Simulation summary

unsupported (001) nanosheet comprising 8 cationic layers of orthorhombic Pbcn-HfO₂, Miller indices referred to a 4.9 × 5.7 × 5.2 Å cell, clean surface by one-shot HSE06 on r2SCAN+rVV10 orbitals and geometries (remark: not checked against measurements) → E_surf (mean of both faces) 1.65 J/m², energy measured from that of the bulk P21/c monoclinic structure 425.9 meV per cation, energy of the parent bulk crystal relative to the bulk monoclinic (P21/c) phase 65.4 meV per cation
slab model of the orthorhombic Pca21 ZrO₂ (110) surface (free-standing, 8 cation layers), polar axis ∥ c, surface O-to-F exchange (2 F per O) at a coverage of 2 exchanged O per 37 Å² on each face by one-shot HSE06 on r2SCAN+rVV10 orbitals and geometries (remark: not checked against measurements) → E_surf (mean of both faces, relative to the crystal and free HF and H2O at 0 K) -0.57 J/m², excess energy over the bulk monoclinic (P21/c) polymorph and free HF and H₂O molecules at 0 K -104.2 meV per cation, energy of the parent bulk crystal relative to the bulk monoclinic (P21/c) phase 62.4 meV per cation, substitution energy per O replaced with 2 F, relative to the clean slab, with HF as reactant and H₂O as by-product (negative if exothermic) -2.443 eV, change in ionization potential relative to the bare film (from the bulk VBM, averaged over both surfaces) 3.39 eV
slab model of the orthorhombic Pca21 Hf₀.₅Zr₀.₅O₂ (111) surface (free-standing, 5 cation layers), polar axis c, Hf and Zr in alternate planes, at +1.5% biaxial strain, with 1 × (OH⁻ added on the positive face and H⁺ added on the negative face) per 47 Å² cell by one-shot HSE06 on r2SCAN+rVV10 orbitals and geometries (remark: not checked against measurements) → E_surf (mean of both faces, relative to the equally strained crystal and free H2O at 0 K) 1.04 J/m², energy relative to the bulk monoclinic (P21/c) phase without strain and free H2O at 0 K 384.4 meV per cation, E_rel of the parent bulk at equal strain (ref. unstrained bulk m-phase, P21/c) 82.1 meV per cation, ΔE_rxn per pair of charges added to the faces (clean-slab reference, H₂O consumed, exothermic if negative) -1.707 eV